methylated amorphous SiO2 with 2.8 Si-CH3/nm² and 1.4 OH/nm² (model of SiOCH), reaction O-H* + RuCpEt(CO)2 → O-RuEt(CO)2* + CpH (RuCpEt(CO)2 = dicarbonyl(cyclopentadienyl)(ethyl)ruthenium), 1.45 nm² supercell, gas pressure 10 Pa
functional: transition-state theory on r²SCAN+rVV10
remark: not checked against measurements; one patch of a glass that a learned potential made; the slab may have a lower form
Ea for desorption of the gaseous product (Arrhenius, 250 °C): 0.92 eV
log₁₀ of the Arrhenius prefactor for desorption of the gaseous reaction product, in s⁻¹, at 250 °C: 17.5
log10 of the rate coefficient for desorption of the gaseous product in s⁻¹ at 250 °C: 8.6